DFT results

Calculations on one impact of a neutral 50 eV Ar atom on a-SiO2 surface model carrying 1.4 free OH per square nanometre (incident at 55° from the normal, on a line that passes 1.36 Å from O 3.6 Å below the top and 1.60 Å from O 4.2 Å below the top, slab at 0 K, depths below the host's highest atom, negative above it) with r2SCAN molecular dynamics (remark: the total energy wasn't well conserved; one trajectory, not a mean; a learned potential made the glass) yield a kinetic energy of the target slab 0.8 fs into the simulation of 0.00 eV, a kinetic energy of the target slab 5 fs into the simulation of 0.00 eV, a kinetic energy of the target slab 9.2 fs into the simulation of 0.01 eV, a kinetic energy of the target slab 13.4 fs into the simulation of 0.02 eV, a kinetic energy of the target slab 17.6 fs into the simulation of 0.05 eV and a kinetic energy of the target slab 21.8 fs into the simulation of 0.08 eV.